DFT results

TiTaCN (P4/mmm); GGA-PBEsol; resistivity times mean free path, ρλ (mean over directions): 7.098 10⁻¹⁶ Ω m²; resistivity times mean free path, ρλ (in the basal plane): 7.177 10⁻¹⁶ Ω m²; resistivity times mean free path, ρλ (along c): 6.947 10⁻¹⁶ Ω m²; Poisson's ratio (Hill average): 0.236; longitudinal speed of sound in a polycrystal: 7.561 km/s; transverse speed of sound in a polycrystal: 4.442 km/s